Calculated properties

| crystal | symmetry | functional | result |
|---|---|---|---|
| Li2AgF6 | P4_2/mnm | r2SCAN | net magnetization 0.00 μ_B/atom |
| BaGa2TiO6 | R3 | r2SCAN | formation enthalpy -2.68 eV atom⁻¹ |
| Mn5TeCl9 | P2_1/c | HSE06 | calculated VBM–CBM gap 0.75 eV |
| NH4Mo2F13 | C2 | HSE06 | calculated VBM–CBM gap 5.01 eV |